We ran DFT-r2SCAN on a neutral Sr-site vacancy in Sr2CaPt6PdB2 (P-1) (36 atoms/cell) and found that its density of states within about 0.4 eV of the Fermi energy is 0.279 states/eV per atom.
When a neutral Ga-site vacancy (site 1 of 3) in Y2RuNi3Ga4 (P-4m2) (relative to the pure elements, supercell of 30 atoms) is calculated with DFT-PBEsol, the formation enthalpy is 1.46 eV.
We ran r2SCAN+rVV10 on Mn2Fe3Pt2Ni3 (P4mm) (remark: not the ground state; doubtful: it includes the strain energy of another functional's geometry) and found that its enthalpy of formation is -0.24 eV atom⁻¹.
When a neutral Ca-on-Al antisite defect in CaZn2Al2 (I4/mmm) (25 atoms/cell) is calculated with DFT-PBEsol, the density of states within about 0.4 eV of the Fermi energy is 0.372 states/eV per atom.
We ran vdW-DF-C09 on FeRh2Pt (I-4m2) and found that its density of states within about 0.2 eV of the Fermi energy is 1.191 states/eV per atom, its avg. Fermi velocity v_F is 2.700 10⁵ m/s, its spin polarisation near the Fermi level is 0.93 % and its maximum spin magnetic moment on a single atom is 3.059 Bohr magnetons.
When an I-for-S substitution (site 2 of 3) in enargite-type copper thiophosphate (I doping level: 6.25%) is calculated with DFT-HSE06, the calculated widest band gap in the vicinity of the Fermi level is 0.844 eV, the calculated energy of the lowest unoccupied state relative to the highest occupied state is 0.844 eV, the total spin magnetic moment of the cell is 1 Bohr magnetons and the maximum spin magnetic moment on a single atom is 0.222 Bohr magnetons.
When a neutral Te-site vacancy in BaIn2Te4 (I422) (28 atoms/cell) is calculated with DFT-HSE06, the calculated widest band gap in the vicinity of the Fermi level is 1.429 eV and the calculated energy of the lowest unoccupied state relative to the highest occupied state is 1.429 eV.
We ran DFT (LDA) on a (010) slab of MgBe2Se3 (Cc) (5.8 Å slab) and found that its ionization energy is 5.92 eV.
We ran DFT-r2SCAN on a Ru-for-Cu substitution in SrCu2O3 (Cmmm) (1 in every 12 substituted) (remark: doubtful: two programs disagree under PBEsol) and found that its density of states within about 0.4 eV of the Fermi energy is 0.193 states/eV per atom, its total spin magnetic moment of the cell is 2.783 Bohr magnetons and its maximum spin magnetic moment on a single atom is 1.829 Bohr magnetons.
When ordered NbW0.5Mo0.5Se4 (P3m1) is calculated with vdW-DF-cx, the density of states within about 0.4 eV of the Fermi energy is 0.401 states/eV per atom.
We ran DFT-r2SCAN on a (110) slab of Hf4MnFe3 (P4/mmm) (8.8 Å slab) and found that its calculated VBM–CBM gap is 0.00 eV.
We ran HSE06+D3(BJ) on a neutral Cl-site vacancy in AlSCl (P21/m) (relative to the pure elements, supercell of 48 atoms) (remark: doubtful: it includes the strain energy of another functional's geometry) and found that its formation enthalpy is 3.88 eV.
When a neutral Sc-site vacancy (site 2 of 5) in Sc5Te2 (Cmcm) (28 atoms/cell) is calculated with DFT-r2SCAN, the density of states within about 0.4 eV of the Fermi energy is 0.900 states/eV per atom.
We ran DFT-HSE06 on a (110) slab of Ir3Ni7 (C2/m) (10.4 Å slab) (remark: doubtful: it includes the strain energy of another functional's geometry) and found that its E_surf is 2.54 J/m^2.
We ran DFT-r2SCAN on a P-for-O substitution (3-fold site) in Zr3GeO8 (Fmm2) (1 in every 16 substituted) and found that its total spin magnetic moment of the cell is 1 Bohr magnetons and its maximum spin magnetic moment on a single atom is 0.337 Bohr magnetons.
When Mo substituting for As in Cu3AsSe4 (I-42m) (1 in 4) is calculated with rev-vdW-DF2, the density of states within about 0.4 eV of the Fermi energy is 0.459 states/eV per atom.
We ran LDA (VWN) on a Si-for-Ge substitution in TiCu2Ge (P4/mmm) (Si doping level: 25%) and found that its density of states within about 0.4 eV of the Fermi energy is 0.582 states/eV per atom.
When an In-for-Ge substitution (site 2 of 3) in IrGe4 (P3121) (1 in every 24 substituted) is calculated with DFT-r2SCAN, the unit-cell parameter a is 6.253 Å, the lattice constant c is 7.848 Å, the ⟨d⟩ from the doped site to its 4 NNs is 2.709 Å and the ΔV_atom/V_atom is 1.437 %.
When SrGeOSe2 (P212121) is calculated with DFT-r2SCAN, the enthalpy of formation is -1.64 eV atom⁻¹.
When Sr4O2TeSe (Amm2) is calculated with DFT-HSE06, the calculated VBM–CBM gap is 2.36 eV.
We ran SOGGA11 on a neutral Ca-site vacancy in CaNi4Sb2 (P42/mnm) (relative to the pure elements, supercell of 28 atoms) (remark: doubtful: it includes the strain energy of another functional's geometry) and found that its formation enthalpy is 1.89 eV.
We ran DFT-r2SCAN on the (100) surface of BaAuIn2Si (I4mm) (4.6 Å film) and found that its density of states within about 0.2 eV of the Fermi energy is 0.531 states/eV per atom.
When Cs3TlCd2Ti2O8 (P-4) is calculated with DFT-r2SCAN, the threshold energy for strong absorption (10 per micrometer) is 4.086 eV, the reflectance R at λ = 589 nm is 11.73 %, the n at 589 nm is 2.042, the extinction coefficient at 589 nm is 0.000, the n at 193 nm is 2.165 and the extinction coefficient at 193 nm is 1.071.
When a neutral Ti vacancy in Ti2NbGe2 (P4/mbm) (40-atom cell) is calculated with GAM, the density of states within about 0.4 eV of the Fermi energy is 0.579 states/eV per atom.